Calculated properties

[r2SCAN+rVV10] a single W adatom on Mo(110) with Pt in a quarter of its top layer (remark: this method missed its lab check on metal adatoms; the added element's arrangement is assumed): adsorption energy from the free atom (negative if bound) = -6.676 eV
[harmonic transition-state theory on optB88-vdW//rev-vdW-DF2] reaction Sc(acac)3* → Sc(acac)2* + acac* on Al/Sc-terminated Al3Sc(111) precovered with 15.3 Al per nm², 2.03 nm² cell, acac: acetylacetonate (remark: the same calculation in rev-vdW-DF2 missed its lab check on clean surfaces' barriers; the barrier may be far too high, as the path may not begin at the reactant's lowest pose; the surface itself rearranges; DFT didn't follow the whole path; may be too fast, as any rise to the separated fragments isn't counted): log10 of the reaction probability per collision from the gas (300 °C) = 0.0
[r2SCAN on HSE06 geometries] α-alumina, substitutional Zn impurity at the Al site neighboring a substitutional Ge impurity at the Al site, charge -1, spin 1/2, about C3 symmetry, nucleus: Zn with 6 O at 1.93 to 2.22 Å, part of the defect, 2.8 Å from the atom with the most spin (remark: this charge is never the stable one): quadrupole coupling eQVzz/h of ⁶⁷Zn = 20.6 MHz, net spin on the atom (in its Voronoi cell) = -0.001 electrons
[HSE06 ΔSCF on r2SCAN geometries] amorphous oxide of Ga and Zn in the atomic ratio 5:1, Ga atom (neighbours O at 1.87, 1.93, 1.96 and 2.05 Å; H at 1.63 Å; nearest metal Ga at 2.88 Å; 1.63 Å from the defect) at an O vacancy with one H 2.1 Å away (charge -1; as H on metal; the missing O was bonded to 3 Ga; the metals nearest to the vacant site are Ga at 1.5 Å, Ga at 1.7 Å, Ga at 2.5 Å, Ga at 3.5 Å and Zn at 3.5 Å) (remark: not checked against measurements; a learned potential made the glass; metals trap two of the electrons; without the cell's charged background, about 0.2 eV higher per unit of positive charge): core-level Ga 2p binding-energy shift (relative to its element's mean in the defect-free film) = -0.22 eV